At the r²SCAN level, Cu7Ge (Fm-3m, #225) shows an electron-phonon coupling constant λ of 0.208 and an electrons' mean free path at 300 K of 19.36 nm.
At the r²SCAN level, CaCuO2 (P4/mmm) (+1.6% biaxial strain in the (110) plane, other dimensions held) shows an electron-phonon coupling constant λ of 0.126 and an electrons' mean free path at 300 K of 27.47 nm.
According to r²SCAN, TiV2RuN2 (Imm2, #44) has an electron-phonon coupling constant λ of 0.531 and an electrons' mean free path at 300 K of 2.470 nm.
According to GGA-PBEsol, La2PdGa (Amm2, #38) (remark: doubtful) has an electron-phonon coupling constant λ of 1.518 and an electrons' mean free path at 300 K of 0.942 nm.
At the r²SCAN level, TiNbTaC3 (Imm2) shows an electron-phonon coupling constant λ of 0.650 and an electrons' mean free path at 300 K of 5.052 nm.
According to r²SCAN, Ti3W2Zn (Cmmm, #65) has an electron-phonon coupling constant λ of 0.695 and an electrons' mean free path at 300 K of 3.237 nm.
According to GGA-PBEsol, V6PtCd (Pm-3) (on the lattice of V6PtIn) (remark: doubtful) has an electron-phonon coupling constant λ of 0.764 and an electrons' mean free path at 300 K of 1.292 nm.
At the r²SCAN level, Li2RuIn (F-43m, #216) shows an electron-phonon coupling constant λ of 0.270 and an electrons' mean free path at 300 K of 9.168 nm.
According to r²SCAN, Ag (-2% uniaxial strain parallel to [110]) has an electron-phonon coupling constant λ of 0.139 and an electrons' mean free path at 300 K of 50.37 nm. In the lab, unstrained Ag (Fm-3m) shows an electron–phonon coupling constant of 0.11 (tunnelling).
According to r²SCAN, TaV2Ge6 (C222, #21) (at the lattice parameters of TaNb2Ge6) has an electron-phonon coupling constant λ of 0.807 and an electrons' mean free path at 300 K of 2.619 nm.
At the r²SCAN level, HfTaGa (Ima2, #46) shows an electron-phonon coupling constant λ of 0.289 and an electrons' mean free path at 300 K of 8.229 nm.
According to r²SCAN, Sc2ZrMg (Pmm2, #25) has an electron-phonon coupling constant λ of 0.765 and an electrons' mean free path at 300 K of 1.519 nm.
According to GGA-PBEsol, HfPd (Cmcm, #63) has an electron-phonon coupling constant λ of 0.528 and an electrons' mean free path at 300 K of 4.465 nm.
According to r²SCAN, AgAl5 (Pmmm, #47) has an electron-phonon coupling constant λ of 0.455 and an electrons' mean free path at 300 K of 15.04 nm.
At the r²SCAN level, PtGe2 (Pnnm) shows an electron-phonon coupling constant λ of 0.470 and an electrons' mean free path at 300 K of 6.587 nm.
According to r²SCAN, La2IrPd (Amm2, #38) has an electron-phonon coupling constant λ of 0.398 and an electrons' mean free path at 300 K of 6.544 nm.
According to r²SCAN, Ta2WCN2 (Cm, #8) (remark: doubtful) has an electron-phonon coupling constant λ of 0.061 and an electrons' mean free path at 300 K of 52.72 nm.
According to GGA-PBEsol, VMoP2 (Pmm2, #25) (superlattice with a 3 + 3 repeat) has an electron-phonon coupling constant λ of 0.280 and an electrons' mean free path at 300 K of 6.311 nm.
According to r²SCAN, Ta2WIr (Fm-3m, #225) has an electron-phonon coupling constant λ of 0.750 and an electrons' mean free path at 300 K of 3.499 nm.
According to r²SCAN, HfZrO (P3m1, #156) ([0001], [1-100] shear strain component = +1.2%) has an electron-phonon coupling constant λ of 0.349 and an electrons' mean free path at 300 K of 7.902 nm.
According to r²SCAN, Zr4CN3 (Pm, #6) has an electron-phonon coupling constant λ of 0.651 and an electrons' mean free path at 300 K of 2.949 nm.
According to r²SCAN, Nb2TaMo (C2/m, #12) (at the lattice parameters of Nb2WMo) has an electron-phonon coupling constant λ of 0.925 and an electrons' mean free path at 300 K of 4.633 nm.
According to GGA-PBEsol, Pd3Ag (Pmm2, #25) has an electron-phonon coupling constant λ of 0.317 and an electrons' mean free path at 300 K of 6.673 nm.
According to GGA-PBEsol, HfTi3N4 (Pmmm) has an electron-phonon coupling constant λ of 0.686 and an electrons' mean free path at 300 K of 4.071 nm.